r²SCAN predicts that Zn3HgW2O8 [P1] (-1.2% uniaxial strain along [001]) has a longest Hg bond length in the first coordination shell of 2.432 Å and an average transverse strain of 0.297 %.

r²SCAN gives Cd₂Hg₃S₃Se₂ [No. 44] (ε_biax = +2.4% in the (001) plane) a longest Hg bond length in the first coordination shell of 2.671 Å and an out-of-plane strain ε⊥ for the (001) orientation of -3.773 %.

HSE06 predicts that MgHg₂Te₃ [No. 44] (pressurized to 6 GPa) has a longest Hg bond length in the first coordination shell of 2.746 Å and a relative volume variation of -11.04 %.

HSE06 gives CdHgZn2S4 [Cm] (at 2 GPa) a longest Hg bond length in the first coordination shell of 2.526 Å and a relative volume variation of -2.823 %.

r²SCAN gives CuHg2InTe4 [Cm] (+3.6% biaxial strain in the (010) plane) a longest Hg bond length in the first coordination shell of 2.932 Å and an out-of-plane strain ε⊥ for the (010) orientation of -2.766 %.

HSE06 gives Zn₂HgAsI₃ [No. 6] (ε_biax = +1.6% in the (010) plane) a longest Hg bond length in the first coordination shell of 2.510 Å and an out-of-plane strain ε⊥ for the (010) orientation of -0.452 %.

r²SCAN gives Cd3Hg2S4Te [Imm2] (+1.5% biaxial strain in the (100) plane) a longest Hg bond length in the first coordination shell of 2.811 Å and an out-of-plane strain ε⊥ for the (100) orientation of -1.427 %.

r²SCAN predicts that Cd2HgSe3 [Cc] (+0.75% biaxial strain in the (001) plane) has a longest Hg bond length in the first coordination shell of 2.689 Å and an out-of-plane strain ε⊥ for the (001) orientation of -0.681 %.

r²SCAN predicts that Ag₂HgSnS₂Se₂ [No. 42] has a longest Hg bond length in the first coordination shell of 2.674 Å.

HSE06 gives MgCd₂HgTe₄ [No. 6] (pressurized to 4 GPa) a longest Hg bond length in the first coordination shell of 2.778 Å and a relative volume variation of -8.121 %.